Nb₆NiC₄ [Cmcm] / DFT (r2SCAN) / Im ε_inter at ħω = 0.5 eV 85 / Im ε_inter at ħω = 0.75 eV 58 / Im ε_inter at ħω = 1 eV 42 / Im ε_inter at ħω = 1.25 eV 34 / Im ε_inter at ħω = 1.5 eV 26 / Im ε_inter at ħω = 2 eV 21